Computed values

## gas-phase dissociative ionization e⁻ + OEt → HCHO + CH3⁺ + 2 e⁻, parent molecule: ethoxyl radical
r2SCAN-D4//ωB97X-D3(BJ) results
remark: not checked against measurements; a structure keeps a stray imaginary mode
thermochemical threshold energy at 0 K: 10.78 eV

## Si(100)-(2×1):F with F–Si–Si–F dimers, surface F atom (bonded to Si, and to Al of the adsorbate; level with the adsorbate-free surface's top heavy atom) beside reacted AlMe2Cl (split into CH3AlClF (with F from the slab, on F) and CH3 (on Si)), coverage 0.85 per nm²
r2SCAN ΔSCF on r2SCAN+rVV10 geometries results
remark: its lab check passed, but had no case like this; other products may be lower
core-level F 1s binding energy (from the vacuum level of the adsorbate-free surface, calibrated to one measured line): 693.36 eV